Cu2MnZrS4 [Fmm2], point defect H(i)^×, pure-element reservoirs, 32-atom supercell by PBEsol -> defect formation energy 0.4 eV
(10-10)-oriented Ti2Cu3Si surface [P6_3/mmc], 8.4 Å thick layer by PBEsol -> vacuum work function 4.1 eV
SrLa2O4 [Fd-3m], point defect Ba(La), 1/8 substitution by r2SCAN -> unit-cell edge length a 10.38 Å, average distance from the impurity site to the 6 nearest atoms 2.625 Å, lattice volume change on a per-atom basis 1.585 %
GaAl3P2As2 [P3m1], (11-20) surface, 7.9 Å film by HISS -> calculated lowest direct bandgap 2.668 eV
(110)-oriented CaNbRh2 surface [P4/mmm], 11.1 Å thick layer by SCAN+rVV10 -> DOS near EF (about ±0.2 eV) 0.691 states/eV per atom
HgGa2S2Se2 [P1], point defect v(Hg)^×, 35-atom supercell by sX-LDA -> calculated largest Eg near the Fermi energy 1.770 eV, calculated energy gap between occupied and unoccupied states 1.770 eV
OsSbS [P21/c] by HSE06 (remark: doubtful: two programs disagree under PBEsol) -> heat of formation -0.4 eV per atom
Zr2Ti3N5 [Immm], (010) surface, 4.4 Å film by HISS -> vacuum work function 2.4 eV
MoPAs [C2/m], (110) surface, 5.9 Å film by PBEsol -> surface energy γ 1.5 J/m^2
(100)-oriented La2NBi surface [P4/nmm], 11.9 Å thick layer by r2SCAN -> mean nearest-neighbour distance 2.571 Å, z_max − z_min of the slab's atomic positions 9.879 Å, minimum atomic pair distance r_min 2.174 Å
(110)-oriented FeCo4Ga5 surface [P4/mmm], 8.0 Å thick layer by r2SCAN -> DOS near EF (about ±0.2 eV) 0.573 states/eV per atom, spin polarization around the Fermi energy -22.33 %, maximum atom-resolved spin moment 2.684 μB
zinc silicate-V, point defect Cu(Si), 1/4 substitution by HSE06 (remark: doubtful: it includes the strain energy of another functional's geometry) -> substitution energy E_sub 10.2 eV
YRh2Sn [I4/mmm], point defect Ga(Sn), 1/8 substitution by AM05 -> DOS near EF (about ±0.4 eV) 0.441 states/eV per atom
(001)-oriented neptunium nitride surface [Fm-3m], 9.6 Å thick layer by LDA -> DOS near EF (about ±0.2 eV) 2.644 states/eV per atom, spin polarization around the Fermi energy 81.55 %
(110)-oriented AuO surface [P2_1/c], 14.0 Å thick layer by r2SCAN+D3(BJ) -> vacuum work function 6.4 eV
RuIr [I41/amd], (110) surface, 9.4 Å film by PBEsol -> surface energy γ 3.4 J/m^2
(11-20)-oriented Mg2Cd2Se3Te surface [R3m], 6.5 Å thick layer by MACE-MPA-0+D3(BJ) (machine-learned potential) -> surface energy γ 0.5 J/m^2
silver(I) arsenate [P-43n], point defect Cu(As), 1/4 substitution by r2SCAN (remark: doubtful) -> substitution energy E_sub 5.5 eV
(001)-oriented marcasite-type ruthenium dinitride surface, 5.3 Å thick layer by r2SCAN+SOC -> vacuum work function 3.7 eV
Ca4Sn3GeN8 [R-3m], point defect Ca(i)^×, 32-atom supercell by LDA -> calculated largest Eg near the Fermi energy 0.674 eV, calculated energy gap between occupied and unoccupied states 0.674 eV
PdFeCu3Ni2 [P1] by HSE06 (remark: doubtful: it includes the strain energy of another functional's geometry) -> heat of formation -0.1 eV per atom
chalcopyrite magnesium germanium phosphide, point defect Nb(Ge), 1/8 substitution by HSE06 (remark: doubtful: it includes the strain energy of another functional's geometry) -> substitution energy E_sub 0.3 eV
Ti3Fe5RuSi3 [Imm2] by LDA -> calculated bandgap 0.2 eV
(10-10)-oriented ordered TaW4.5Mo0.5 surface [P-3m1], 3.9 Å thick layer by r2SCAN -> mean nearest-neighbour distance 2.493 Å, z_max − z_min of the slab's atomic positions 2.497 Å, minimum atomic pair distance r_min 2.346 Å